Within PBEsol, V₅Ir₄Pt (P4/mmm) is found to have a near-Fermi-level density of states (DOS, window half-width ≈ 0.2 eV) of 1.031 states/eV per atom, a polycrystalline shear modulus in the Voigt-Reuss-Hill approximation of 136.8 GPa, a Young's modulus (Voigt–Reuss–Hill average) of 355.2 GPa, a C11 of 544.0 GPa, a C12 of 97.51 GPa and a C13 of 230.8 GPa. Within SCAN+rVV10, a neutral Se vacancy defect (VSe) (2-fold site) in PbSe₃ (Pnma) (32-atom supercell) is found to have a theoretical widest gap in the density of states around E_F of 0.255 eV and a theoretical HOMO-LUMO energy gap ΔE_HL of 0.000 eV. Within HSE06, a substitutional C impurity at the O site (CO) in ilmenite-type cadmium metastannate (1 of 24 replaced) is found to have a theoretical widest gap in the density of states around E_F of 1.602 eV, a theoretical HOMO-LUMO energy gap ΔE_HL of 1.602 eV, a total magnetic moment per cell of 2 μB and a largest local magnetic moment (spin contribution) of 1.095 μB. Experiment gives undoped CdSnO3 (ilmenite, R-3) a band gap of 3.07 eV. A K-for-Ti substitution in ilmenite-type NiTiO3 (1-in-8 replacement) was studied in PBEsol+SOC (remark: not the ground state), where its total magnetic moment per cell equals 12.98 μB, its largest local magnetic moment (spin contribution) equals 1.492 μB and its maximum on-site orbital magnetic moment (absolute value) equals 0.144 μB.